First-principles data

Crystal  Space group  Theory  Result
hcp Al  -  BLYP  density of states within about 0.2 eV of the Fermi level 0.407 states/eV per atom; mean Fermi velocity 15.04 10⁵ m/s
Pd3AuSb8  R-3  PBEsol  density of states within about 0.4 eV of the Fermi level 0.355 states/eV per atom